DFT results

With TM, we obtain for a Rh-for-Ga substitution (site 1 of 2) in 2H ε-gallium selenide (1 in 16) (remark: doubtful: it includes the strain energy of another functional's geometry) a substitution energy of 2.16 eV.
With SevenNet-0+D3(BJ) (machine-learned potential), we obtain for a Pd-for-Ga substitution in zinc gallate (space group I4₁/amd) (1 in 8) a substitution energy of 4.49 eV.
Calculations on Zr substituting for Nb (8-fold site) in Nb4Mo3Cr (space group P4/mmm) (1 in 16) with HSE yield a substitution energy of 0.77 eV.
With MS-B86bl, we obtain for a Se-for-S substitution in Cd₄HgSTe₄ (space group R3m) (1 in 4) (remark: doubtful: it includes the strain energy of another functional's geometry) a substitution energy of -0.20 eV.
Calculations on a Sn-for-In substitution in InGa₂AlAs₄ (space group P-42m) (1 in 4) with LDA (remark: doubtful: it includes the strain energy of another functional's geometry) yield a substitution energy of 1.03 eV.
Calculations on a Sn-for-Al substitution in pseudobrookite-type aluminum titanate (1 in 12) with r²SCAN (remark: doubtful) yield a substitution energy of 5.83 eV.
Calculations on Cu substituting for Sn in 4H-SnS2 (space group P63mc) (1 in 8) with MACE-MPA-0+D3(BJ) (machine-learned potential) yield a substitution energy of 2.70 eV.
Calculations on a Ta-for-Mo substitution in Ti₆MoFe (space group I4/mmm) (1 in 4) with r²SCAN yield a substitution energy of 1.07 eV.
With r2SCAN+D3(BJ), we obtain for an As-for-O substitution (next to 2 Mo and 1 Zn) in Zn₂Mo₃O₈ (space group P6₃mc) (1 in 16) (remark: doubtful: the reference from which the result counts may be unsound) a substitution energy of 5.50 eV.
With r²SCAN, we obtain for Sc substituting for Ta (6-fold site) in Ta3C2 (space group R-3m) (1 in 21) a substitution energy of -0.89 eV.
Calculations on Sn substituting for In (14-fold site) in SrCaLa2In4 (space group R-3m) (1 in 16) with r2SCAN+SOC (remark: doubtful: it includes the strain energy of another functional's geometry) yield a substitution energy of -0.36 eV.
Calculations on an In-for-Sb substitution (site 2 of 3) in GeSb₃Se₆ (space group P1) (1 in 9) with LDA (remark: doubtful: it includes the strain energy of another functional's geometry) yield a substitution energy of -1.32 eV.